non-crystalline Al₀.₅₇Ti₀.₂₉Hf₀.₁₄Ox was studied in r2SCAN+rVV10 (remark: a learned potential made the glass), where its mass per unit volume equals 4.567 g/cm^3, its Young's modulus equals 150 GPa, its avg. CN of cations equals 5.25, its average distance between bonded atoms equals 1.908 Å and its energy of formation from the elements equals -3.33 eV atom⁻¹. Within r2SCAN+rVV10, non-crystalline Ge–Te–Se (15 at.% Ge, 40 at.% Te and 45 at.% Se) (remark: a learned potential made the glass) is found to have a mass per unit volume of 4.897 g/cm^3, a Young's modulus of 16.0 GPa, a mean number of nearest neighbours of 2.38, an average distance between bonded atoms of 2.535 Å and an energy of formation from the elements of -0.0291 eV atom⁻¹. Within r2SCAN+rVV10, non-crystalline Y₀.₆₄Ta₀.₃₆Ox (remark: a learned potential made the glass) is found to have a mass per unit volume of 6.488 g/cm^3, a Young's modulus of 113 GPa, an avg. CN of cations of 6.41, an average distance between bonded atoms of 2.206 Å and an energy of formation from the elements of -3.58 eV atom⁻¹. Within r2SCAN+rVV10, amorphous Sn42Zn32In26 oxide (remark: a learned potential made the glass) is found to have a mass per unit volume of 6.430 g/cm^3, a Young's modulus of 114 GPa, an avg. CN of cations of 5.30, an average distance between bonded atoms of 2.071 Å and an energy of formation from the elements of -1.73 eV atom⁻¹. Within r2SCAN+rVV10, amorphous Ge31S50Se19 (remark: a learned potential made the glass) is found to have a mass per unit volume of 3.031 g/cm^3, a Young's modulus of 14.6 GPa, a mean number of nearest neighbours of 2.62, an average distance between bonded atoms of 2.269 Å and an energy of formation from the elements of -0.248 eV atom⁻¹. Within r2SCAN+rVV10, non-crystalline Ba₀.₃₉Ge₀.₃₈La₀.₂₃Ox (remark: a learned potential made the glass) is found to have a mass per unit volume of 5.348 g/cm^3, a Young's modulus of 53.5 GPa, an avg. CN of cations of 5.94, an average distance between bonded atoms of 2.437 Å and an energy of formation from the elements of -2.76 eV atom⁻¹. amorphous Co50Fe38B12 was studied in r²SCAN (remark: a learned potential made the glass), where its mass per unit volume equals 8.082 g/cm^3, its mean number of nearest neighbours equals 12.3, its average distance between bonded atoms equals 2.479 Å and its energy of formation from the elements equals 0.0370 eV atom⁻¹. Within r2SCAN+rVV10, amorphous Zr61Al39 oxide (remark: a learned potential made the glass) is found to have a mass per unit volume of 4.779 g/cm^3, a Young's modulus of 150 GPa, an avg. CN of cations of 5.82, an average distance between bonded atoms of 2.036 Å and an energy of formation from the elements of -3.50 eV atom⁻¹.